With r²SCAN, we obtain for monoclinic Nb2RuBa2KO9 in P2/m a shear modulus μ of 110 GPa and a modulus of elasticity in tension of 274 GPa.
With r2SCAN+rVV10, we obtain for stibnite-type BiSbSe3 a shear modulus μ of 15 GPa and a modulus of elasticity in tension of 39 GPa.
With r²SCAN, we obtain for Ti6Mn9Ga2Si in P-3m1 a shear modulus μ of 89 GPa and a modulus of elasticity in tension of 199 GPa.
With r²SCAN, we obtain for orthorhombic PtPd2Co2Fe in Amm2 a shear modulus μ of 83 GPa and a modulus of elasticity in tension of 217 GPa.
With r²SCAN, we obtain for rhombohedral HfPdF6 in R-3 a shear modulus μ of 17 GPa and a modulus of elasticity in tension of 36 GPa.
With r2SCAN+U+rVV10, we obtain for orthorhombic Cu2CaO3 in Cmmm a shear modulus μ of 53 GPa and a modulus of elasticity in tension of 140 GPa.
Calculations on Zr2Ni6Al5 in Pm-3 with r²SCAN yield a shear modulus μ of 90 GPa and a modulus of elasticity in tension of 229 GPa.
Calculations on KMnTe2 in I-4m2 with r²SCAN yield a shear modulus μ of 9 GPa and a modulus of elasticity in tension of 23 GPa.
Calculations on cubic OsReVGe in F-43m with r²SCAN yield a shear modulus μ of 114 GPa and a modulus of elasticity in tension of 304 GPa.
With r²SCAN, we obtain for rhombohedral ScTh2CPO2 in R3m a shear modulus μ of 67 GPa and a modulus of elasticity in tension of 172 GPa.
Calculations on orthorhombic Ca2SiO4 in Pbam with r²SCAN yield a shear modulus μ of 89 GPa and a modulus of elasticity in tension of 224 GPa. Measurements on Ca2SiO4 (phase not stated) find a Young's modulus of 140 GPa.
With r²SCAN, we obtain for hexagonal CdPd3 in P63/mmc a shear modulus μ of 29 GPa and a modulus of elasticity in tension of 83 GPa.